First-principles data

Ni3GeS4 (Pc); HSE06 hybrid DFT (remark: doubtful: it includes the strain energy of another functional's geometry); formation energy per atom: -0.32 eV atom⁻¹
TiSnSe4O12 (P-1); vdW-DF3-opt2; theoretical direct gap E_g,dir: 2.969 eV
HfAg (P4/nmm), [100]–[001] shear strain: +1.5%; BLYP; density of states within about 0.2 eV of the Fermi energy: 0.549 states/eV per atom; mean Fermi speed: 4.991 10⁵ m/s; strain energy per atom: 0.996 meV per atom; tangential stress: 1.043 GPa
CdGa3 (Cmmm), +2% uniaxial strain along [010]; PBEsol+D3; density of states within about 0.2 eV of the Fermi energy: 0.356 states/eV per atom; mean Fermi speed: 11.92 10⁵ m/s